First-principles data

Formula  System  Theory  Remark  Result
clean TiN(100)  one impact of a neutral 50 eV Ar atom, incident at 55° from the normal, on a line that passes 1.89 Å from N at the top and 1.72 Å from Ti 0.2 Å below the top, slab at 0 K  r2SCAN molecular dynamics  one trajectory, not a mean  greatest depth of the Ar (below the host's highest atom, negative above it) -0.95 Å; closest approach of the projectile to any N atom 1.46 Å; closest approach of the projectile to any Ti atom 1.93 Å; greatest recoil energy of any of the slab's Ti atoms 2.72 eV; greatest recoil energy of any of the slab's N atoms 9.73 eV
surface obtained by adding 13.5 F atoms per nm² to pristine Si(100) with tilted dimers in p(2×2) order  one impact of a neutral 50 eV Ar atom, θi = 0°, aim point 0.1 Å off the centre of the largest gap between the top atoms, impact parameters 1.44 Å to F (0.5 Å below the top) and 0.89 Å to Si (3.5 Å below the top), T = 0 K  r2SCAN molecular dynamics  the slab is thin for this impact; one trajectory, not a mean  greatest depth of the Ar (below the host's highest atom, negative above it) 4.65 Å
half-monolayer O on Mo(110), (2×1) structure with O in threefold-coordinated hollow sites  one impact of a neutral 50 eV Ar atom, incident along the normal, on a line that passes 0.97 Å from Mo 0.1 Å below the top and 1.70 Å from Mo at the top, slab at 0 K  PBEsol molecular dynamics  not checked against measurements; one trajectory, not a mean  greatest depth of the Ar (below the host's highest atom, negative above it) -0.28 Å; greatest recoil energy of any of the slab's atoms 14.35 eV
bare MgO(100)  one impact of a neutral 50 eV Ar atom, incident along the normal, aimed at a point 0.1 Å from the middle of the widest gap between the top atoms, on a line that passes 1.40 Å from O at the top and 1.45 Å from Mg at the top, slab at 0 K  r2SCAN molecular dynamics  one trajectory, not a mean  greatest depth of the Ar (below the host's highest atom, negative above it) 2.29 Å; closest approach of the projectile to any Mg atom 1.67 Å; closest approach of the projectile to any O atom 1.73 Å